r2SCAN run on melt-quenched amorphous InGaZnO4 (quench rate 270 K/ps), O atom (bonded to 2 In and 2 Zn; 2.89 Å from the defect) at an O vacancy holding two H (charge +2; as one H on metal and a hydroxyl; the missing O was bonded to 2 Ga and 1 Zn; nearest metals Ga at 1.8 Å, Zn at 1.9 Å, Ga at 2.4 Å, In at 2.8 Å and Zn at 3.6 Å) (remark: not checked against measurements; a learned potential made the glass; includes a lasting rearrangement of the glass; without the cell's charged background, about 0.2 eV higher per unit of positive charge; with the core hole its sign may differ) finished: ΔEB(O 1s, initial state) with respect to the pristine-film O average = 0.68 eV, O 1s BE shift (initial state only, same atom, defective minus pristine) = 0.33 eV
r2SCAN run on amorphous In-Ga-Zn oxide (In:Ga:Zn = 1:1:2), O atom (bonded to 3 In and 1 Zn; 3.38 Å from the defect) at interstitial H (charge -1; as a hydroxyl; nearest metals Ga at 2.3 Å, Zn at 2.4 Å, Zn at 2.5 Å, Ga at 2.6 Å and In at 2.8 Å) (remark: not checked against measurements; a learned potential made the glass; metals trap two of the electrons, and in HSE06 such forms are almost never as stable as charge +1; includes a lasting rearrangement of the glass; without the cell's charged background, about 0.2 eV higher per unit of positive charge; with the core hole its sign may differ) finished: ΔEB(O 1s, initial state) with respect to the pristine-film O average = -0.03 eV, O 1s BE shift (initial state only, same atom, defective minus pristine) = -0.28 eV
r2SCAN run on amorphous gallium zinc oxide with an atomic Ga:Zn ratio of 1:2, O atom (bonded to 3 Ga; 2.71 Å from the defect) at an O vacancy holding one H (charge -1; as H on metal; the missing O was bonded to 2 Ga and 1 Zn; nearest metals Zn at 1.6 Å, Ga at 1.8 Å, Zn at 3.0 Å, Ga at 3.2 Å and Zn at 3.3 Å) (remark: not checked against measurements; a learned potential made the glass; metals trap two of the electrons, and in HSE06 such forms are almost never as stable as charge +1; without the cell's charged background, about 0.2 eV higher per unit of positive charge; with the core hole its sign may differ) finished: ΔEB(O 1s, initial state) with respect to the pristine-film O average = 0.49 eV, O 1s BE shift (initial state only, same atom, defective minus pristine) = 0.06 eV
r2SCAN run on amorphous indium zinc oxide with an atomic In:Zn ratio of 5:1, O atom (bonded to 3 In and 1 Zn; 3.59 Å from the defect) at interstitial H (charge +1; as a hydroxyl; nearest metals In at 2.4 Å, In at 2.5 Å, In at 2.6 Å, In at 2.8 Å and In at 3.3 Å) (remark: not checked against measurements; a learned potential made the glass; without the cell's charged background, about 0.2 eV higher per unit of positive charge; with the core hole its sign may differ) finished: ΔEB(O 1s, initial state) with respect to the pristine-film O average = 0.13 eV, O 1s BE shift (initial state only, same atom, defective minus pristine) = 0.09 eV
r2SCAN run on amorphous indium gallium zinc oxide with an atomic ratio of In:Ga:Zn = 3:1:2, O atom (bonded to 3 In and 1 Zn; 3.12 Å from the defect) at an O vacancy (charge +2; the missing O was bonded to 3 In and 1 Zn; nearest metals In at 2.4 Å, In at 2.4 Å, In at 2.4 Å, Zn at 2.9 Å and In at 3.2 Å) (remark: not checked against measurements; a learned potential made the glass; without the cell's charged background, about 0.2 eV higher per unit of positive charge; with the core hole its sign may differ) finished: ΔEB(O 1s, initial state) with respect to the pristine-film O average = 0.04 eV, O 1s BE shift (initial state only, same atom, defective minus pristine) = -0.06 eV
r2SCAN run on amorphous In-Ga-Zn oxide (In:Ga:Zn = 5:1:6), O atom (bonded to 1 In and 3 Zn; 3.96 Å from the defect) at interstitial H (charge +1; as a hydroxyl; nearest metals Zn at 2.3 Å, Zn at 2.5 Å, In at 2.5 Å, In at 2.7 Å and In at 2.9 Å) (remark: not checked against measurements; a learned potential made the glass; without the cell's charged background, about 0.2 eV higher per unit of positive charge; with the core hole its sign may differ) finished: ΔEB(O 1s, initial state) with respect to the pristine-film O average = 0.05 eV, O 1s BE shift (initial state only, same atom, defective minus pristine) = 0.10 eV
r2SCAN run on amorphous gallium zinc oxide with an atomic Ga:Zn ratio of 1:5, O atom (bonded to 1 Ga and 2 Zn; 3.43 Å from the defect) at interstitial H (charge -1; as a hydroxyl; nearest metals Zn at 2.2 Å, Ga at 2.3 Å, Zn at 2.5 Å, Zn at 2.6 Å and Zn at 2.7 Å) (remark: not checked against measurements; a learned potential made the glass; metals trap two of the electrons, and in HSE06 such forms are almost never as stable as charge +1; includes a lasting rearrangement of the glass; without the cell's charged background, about 0.2 eV higher per unit of positive charge; with the core hole its sign may differ) finished: ΔEB(O 1s, initial state) with respect to the pristine-film O average = -0.35 eV, O 1s BE shift (initial state only, same atom, defective minus pristine) = 0.14 eV
r2SCAN run on amorphous indium gallium zinc oxide with an atomic ratio of In:Ga:Zn = 1:3:2, O atom (bonded to 2 Ga and 1 Zn; 2.57 Å from the defect) at an O vacancy (charge 0; the missing O was bonded to 3 Ga; nearest metals Ga at 1.4 Å, Ga at 1.7 Å, Ga at 2.1 Å, Ga at 3.5 Å and Ga at 3.5 Å) (remark: not checked against measurements; a learned potential made the glass; with the core hole its sign may differ) finished: ΔEB(O 1s, initial state) with respect to the pristine-film O average = 0.60 eV, O 1s BE shift (initial state only, same atom, defective minus pristine) = 0.24 eV